Simulation summary

inverse trirutile WV2O6, substitutional Ta on the vanadium site, site fraction 1/8 by DFT (r2SCAN) => lattice constant a 4.651 Å, lattice constant c 8.918 Å, mean distance from the doped site to its 6 nearest neighbours 1.982 Å, change in volume per atom 1.902 %
ilmenite-type ZnSnO3, substitutional Cr on the Sn site, site fraction 1/8 by SOGGA11 (remark: doubtful: it includes the strain energy of another functional's geometry) => substitution energy 0.1 eV
Cu3NiAl6 [Amm2] by EAM (force field) (remark: doubtful: it relaxed to a cell whose proportions differ from the given one's by over 8%) => volume 15 Å³/atom
Au6 La1 Si2 [P4/mmm], neutral Si vacancy defect, 36 atoms per supercell, pure elements as reference by DFT-PBEsol (remark: doubtful) => formation energy 1.5 eV
Ca1 In7 Pt2 [I4/mmm], neutral In vacancy defect (5-fold site), 30 atoms per supercell, pure elements as reference by vdW-DF-cx (remark: doubtful: it includes the strain energy of another functional's geometry) => formation energy 1.4 eV
Nb4AlGeC2 [P-6m2], neutral Ar interstitial, 32-atom cell, from the pure elements by hybrid DFT (HSE06) (remark: doubtful: it includes the strain energy of another functional's geometry) => formation energy 7.9 eV
P4 Pd2 Sr1 [I4/mmm] by mBEEF (remark: doubtful: it includes the strain energy of another functional's geometry) => formation energy -0.7 eV/atom
Ca1 Pt1 Si1 [P2_13], substitutional Sn on the Si site, site fraction 1/16 by vdW-DF-cx (remark: doubtful: it includes the strain energy of another functional's geometry) => substitution energy 0.8 eV
Ag1 I4 Li2 Na1 [Aem2] by DFT-PBEsol => volume 35 Å³/atom
(100)-oriented Ba1 Co2 Ga5 surface [Immm], 6.1 Å thick layer by DFT-PBEsol => density of states within about 0.2 eV of the Fermi level 0.632 states/eV per atom
(11-20)-oriented Al1 Ba2 Pt2 surface [R-3m], 6.5 Å thick layer by hybrid DFT (HSE06) => work function 2.3 eV
BaIn2O4 [Fd-3m], neutral O vacancy, 28-atom cell, from the pure elements by DFT-PBEsol => formation energy 3.8 eV